Computed values

amorphous SiO2 surface model (OH coverage = 4.1 nm⁻²), gain peak (mostly the O-H stretch of weakly hydrogen-bonded OH bonded to Hf and Si) in the infrared difference spectrum (after less before, reacting groups only, field normal to the surface, 20 cm-1 line width) of the step O-H* + O-Hf(OH)3* → (O)2Hf(OH)2* + H2O (earlier: HfCl4 binds at O-H and loses Cl as HCl, then H2O replaces the grafted group's Cl with OH, releasing HCl (three times)), cell area 1.5 nm² / r2SCAN+rVV10 (remark: such values missed their lab check in r2SCAN+rVV10; one small patch, and a learned potential made the glass; the product may have lower forms) / ν̃_harm 3694 cm-1